Simulation summary

intermetallic LaPtGa2Al (space group Imm2), (1 0 0) surface, 12.8 Å thin film / PET-OMat-S (machine-learned potential) / surface energy γ: 1.10 J/m2
sodium cadmium arsenide (NaCdAs) (space group Pnma), (0 1 0) surface, 8.9 Å thin film / HISS (remark: doubtful: it includes the strain energy of another functional's geometry) / surface energy γ: 0.53 J/m2
triiron silicide (space group P63/mmc), (0001) surface, 8.1 Å thin film / HSEsol (remark: doubtful: it includes the strain energy of another functional's geometry) / surface energy γ: 1.86 J/m2
Al6AsSb5 (space group C2), (1 0 0) surface, 19.3 Å thin film / PBEsol+D3 (remark: doubtful: it includes the strain energy of another functional's geometry) / surface energy γ: 0.75 J/m2
Pt5Ag4 (space group I4/mmm), (100) surface, 8.5 Å film / HISS (remark: doubtful: it includes the strain energy of another functional's geometry) / surface energy γ: 1.73 J/m2
intermetallic PtAu3 (space group R-3m), (11-20) surface, 7.1 Å thin film / PET-OMat-S (machine-learned potential) / surface energy γ: 1.13 J/m2
Cd5SSe2Te2 (space group Cm), (0 1 0) surface, 6.6 Å thin film / mBEEF (remark: doubtful: it includes the strain energy of another functional's geometry) / surface energy γ: 0.29 J/m2
intermetallic LaScZn2 (space group P4/mmm), (1 1 0) surface, 4.9 Å thin film / HSE12s (remark: doubtful: it includes the strain energy of another functional's geometry) / surface energy γ: 1.06 J/m2